Calculated properties

formula & symmetry & system & theory & remark & phonon mean free path Λ corresponding to a normalized cumulative thermal conductivity of 50% [nm] \\
\hline
ZnInGaO$_4$ (indium gallium zinc oxide) & R3m, rhombohedral & $\mathrm{F_{i}}$, modeled as ordered, q = -1 defects at 1E20/cm³, 300 K, single-mode relaxation-time approximation, no phonon scattering by electrons or holes & r2SCAN + T-matrix and Boltzmann transport & this method missed its lab check on dopants that give free carriers; the defect's scattering is probably a little low; the real, disordered material conducts heat much less well & 200 \\